Computed values

## PdAuAl (space group P4/mmm, no. 123), element: Pd
r2SCAN, initial state alone results
mean initial-state estimate of the Pd 3d5/2 binding energy: 336.05 eV
range of the initial-state estimates of Pd 3d5/2 over the sites: 1.63 eV